| Crystal | Space group | System | Functional | Remark | Specific surface energy [J/m^2] | measured |
|---|---|---|---|---|---|---|
| NiSi2 | #225 | (111) facet, 9.3 Å thin film | DFT-LDA | doubtful: it includes the strain energy of another functional's geometry | 1.27 | - |
| SnO2 | #154 | (0001) facet, 10.6 Å thin film | GGA-PBE | - | 0.47 | - |
| dhcp Al | - | (0001) facet, 11.7 Å thin film | MACE-MPA-0 (machine-learned potential) | - | 0.75 | Al (fcc, Fm-3m): mean surface energy = 1.1 J/m² |
| Tl | P63/mmc | (11-20) surface, 10.3 Å film | WC | doubtful: it includes the strain energy of another functional's geometry | 0.43 | Tl (phase not stated): mean surface energy = 0.56 J/m² (553 K) |
| FeAsS | P21/c | (010) surface, 8.4 Å film | r2SCAN+rVV10 | doubtful: it includes the strain energy of another functional's geometry | 1.58 | - |
| Fe2Ni | #139 | (110) facet, 8.8 Å thin film | PET-OMat-S (machine-learned potential) | - | 2.48 | - |
| AuGa | Pnma | (001) surface, 12.7 Å film | GGA-PBE | doubtful: it includes the strain energy of another functional's geometry | 0.88 | - |
| HfN | #194 | (10-10) facet, 10.8 Å thin film | GGA-PBEsol | - | 2.45 | - |